{"formula": "Mg2Cu4Ga3", "sg": "#64", "xc": "DFT (r2SCAN)", "V/N [Å³/atom]": 14.9}